Calculated properties

methylated amorphous SiO2 (a model of SiOCH), with 2.8 Si-CH3 and 1.4 OH per nm², carrying the product of C-H* + RuO4 → C-(RuO4·H)*, reaction RuO2(OH)(μ-O)* + H2 → (RuO2(OH)(μ-O)·H2)* (with its H-H bond parted), 1.45 nm² cell by optB88-vdW//r2SCAN+rVV10 (remark: not checked against measurements; a higher saddle may lie on the way; a spin crossing wasn't calculated; one patch of a glass that a learned potential made; the path was followed in a higher electronic state; the slab may have a lower form) -> E<sub>TS</sub> − E<sub>IS</sub>, with the adsorbed state as initial state (IS) 1.42 eV, transition-state energy referenced to the reactants at infinite separation 1.34 eV
Si(100)-(2×1), with one Cl on each dimer atom, etch step (*Ge)(*Si)SiCl2 + HCl(g) → (*Si)SiCl3 + *GeH (HCl breaking the Si-Ge back bond; once the site has reacted with 1 Cl2; Ge in place of one of the site's Si neighbours), 1.18 nm² cell by HSE06-D3(BJ)//r2SCAN+rVV10 with a CCSD(T) cluster correction (remark: r2SCAN+rVV10 missed its lab check on barriers; includes the strain of a crowded layer) -> forward activation barrier starting from the adsorbed reactant 1.74 eV, energy of the TS referenced to the separated reactants 1.61 eV, E<sub>a</sub>,rev 2.53 eV, highest overall barrier between any state and a later state on the energy profile 1.74 eV
otherwise clean silicon (001) surface with (2×1) terraces separated by rebonded SB steps, reaction Cl* + H* → HCl(g) (recombinative desorption) at two neighbouring rebonded atoms at a step's foot (Ge-Cl and Ge-H), surface supercell of 4.73 nm² by HSE06-D3(BJ)//r2SCAN+rVV10 (remark: r2SCAN+rVV10 missed its lab check on barriers; a structure isn't fully relaxed; no saddle was found; the steps were kept buckled, though a level form with spins is lower in some methods) -> activation energy 2.08 eV
Cu<sub>2</sub>O(100) model of the Cu native oxide, with 5.6 bridging OH sites per nm², reaction Zr(NMe2)4 → Zr(NMe2)3* + NMe2* (with further changes of bonds; Zr(NMe2)4 = tetrakis(dimethylamido)zirconium), supercell area of 1.43 nm² by r2SCAN+rVV10 (remark: this method missed its lab check on barriers; crowded by its periodic images; includes a rearrangement of the surface; the saddle may be that of another motion) -> E<sub>TS</sub> − E<sub>IS</sub>, with the adsorbed state as initial state (IS) 0.56 eV
OH-terminated amorphous Al<sub>2</sub>O<sub>3</sub> (7.2 OH nm⁻²), reaction O-H* + Si(nPr)Cl3 → O-Si(nPr)Cl2* + HCl (Si(nPr)Cl3 = trichloro(propyl)silane), supercell area of 1.11 nm² by rev-vdW-DF2//r2SCAN+rVV10 (remark: r2SCAN+rVV10 missed its lab check on barriers; includes a surface proton's move; one patch of a glass that a learned potential made; other bonds change too; the slab has a lower form) -> E<sub>TS</sub> − E<sub>IS</sub>, with the adsorbed state as initial state (IS) 0.14 eV